First-principles data

formula & space group & method & reflectance at a wavelength of 58.4 nm from time-dependent density functional theory [%] & reflectance at a wavelength of 30.4 nm from time-dependent density functional theory [%] & absorption length at 58.4 nm (TDDFT) [nm] & absorption length at 30.4 nm (TDDFT) [nm] \\
\hline
Rh$_3$H$_8$ & Pm$\bar{3}$m, #221 & DFT (LDA) & 16.7 & 1.21 & 8.1 & 16.7 \\